DFT results

crystal & symmetry & system & theory & remark & result \\
\hline
Br5 Cs2 I1 Th1 & I4mm, No. 107 & - & hybrid DFT (HSE06) & - & calculated energy band gap 4.86 eV \\
Ga4AlN2As3 & R3m & +1% biaxial strain in the (0001) plane & hybrid DFT (HSE06) & - & density of states within about 0.2 eV of the Fermi energy 0.068 states/eV per atom; strain energy 1.990 meV atom⁻¹; avg. in-plane stress (+ = tension) 1.767 GPa \\
ZrV$_{3}$C$_{4}$ & Pmmm, No. 47 & - & optB88-vdW & doubtful: it includes the strain energy of another functional's geometry & formation energy per atom -0.58 eV per atom \\
TiCrN & P4/nmm, No. 129 & - & r2SCAN+rVV10 & - & formation energy per atom -1.24 eV per atom \\
In$_{4}$GeSb$_{2}$Te & I$\bar{4}$2m, No. 121 & - & DFT (r2SCAN) & - & lowest ω$_{opt}$(Γ) (< 0 if imaginary) 40.85 1/cm; Tr(κ$_{L}$)/3 at 300 K 6.526 W/(m K); κ$_{L}$ (⊥ c, 300 K) 6.577 W/(m K); lattice thermal conductivity parallel to c (300 K) 6.423 W/(m K); directionally averaged lattice thermal conductivity at 300 K without isotope scattering 6.570 W/(m K) \\
Ge$_{2}$Si$_{5}$C & Amm2, No. 38 & - & PET-MAD-S 1.6 (machine-learned potential) & - & formation energy per atom 0.27 eV per atom \\
Ag$_{3}$Al & Imm2, No. 44 & - & hybrid DFT (HSE06) & - & formation energy per atom -0.06 eV per atom \\
Pb$_{2}$HgS$_{3}$ & Cmcm, No. 63 & - & PET-MAD-S 1.6 (machine-learned potential) & without LO-TO splitting & highest-frequency Γ mode without LO–TO splitting 265 1/cm \\
Al$_{2}$SnS & I$\bar{4}$2d, No. 122 & - & EV93 & - & calculated lowest direct bandgap 1.483 eV \\
WSi$_{3}$O$_{8}$ & Immm, No. 71 & - & DFT (r2SCAN) & - & formation energy per atom -2.46 eV per atom \\
LaScPt$_{2}$ & Amm2, No. 38 & - & DFT-PBEsol & - & density of states within about 0.2 eV of the Fermi energy 0.675 states/eV per atom; mean magnitude of the group velocity on the Fermi surface 3.945 10⁵ m/s; G$_{H}$ 31.88 GPa; Hill Young's modulus E$_{H}$ 87.07 GPa; Poisson's ratio ν$_{H}$ in the Hill approximation 0.365; aggregate compressional wave velocity V$_{P}$ 3.666 km/s \\
In$_{3}$AlP$_{3}$As & R3m, No. 160 & - & DFT (LDA) & - & formation energy per atom -0.29 eV per atom \\